compound  symmetry  functional  bulk elastic modulus [GPa]
Hf4ZrN4  I4/m  r2SCAN+rVV10  243
orthorhombic CuSnZr  Pnma  DFT (r2SCAN)  122
rhombohedral BiSmTe₃  R3m  r2SCAN+rVV10  29
rhombohedral S₂Sc₄Te  R-3m  DFT (r2SCAN)  80
monoclinic CaO₅Te₂  P2₁/c  DFT (r2SCAN)  32
trigonal CHf₆  P-31m  DFT (LDA)  133
Sr3Cu2Ge3  Pnma  DFT (r2SCAN)  51
triclinic Na₄O₅W  P-1  DFT (r2SCAN)  70
rhombohedral ScSi₅Sn₁₈Zr₃₀  R-3m  DFT (r2SCAN)  113
tetragonal Ni₄SmSn₂  I4/mcm  DFT (r2SCAN)  136
L12 Fe3Ga  Pm-3m  DFT (r2SCAN)  175
triclinic Ag₁₆Cu₈O₃₂P₇Rh  P1  DFT (r2SCAN)  74
rhombohedral Er₄S₃  R-3m  DFT (r2SCAN)  87
tetragonal AgMg₂Rh  P4/mmm  DFT (r2SCAN)  91
orthorhombic InS₃Sm  Pnma  r2SCAN+rVV10  89
orthorhombic N₄Sc₃Zr  Cmmm  DFT (r2SCAN)  226
monoclinic Bi₂HgSe₄  C2/m  r2SCAN+rVV10  33
tetragonal Gd₂Ge₂In  P4/mbm  DFT (r2SCAN)  70
tetragonal MnSe₅Sn₄  I4  DFT (r2SCAN)  30
monoclinic dysprosium niobate  C2/c  DFT (r2SCAN)  156
orthorhombic BKLi₂O₃  Pmmn  DFT (r2SCAN)  50
ScFe2BC  Cmcm  DFT (r2SCAN)  185
ilmenite-type MgSnO3  R-3  r2SCAN+rVV10  164
orthorhombic GaMn₃V₂  Cmmm  DFT (r2SCAN)  95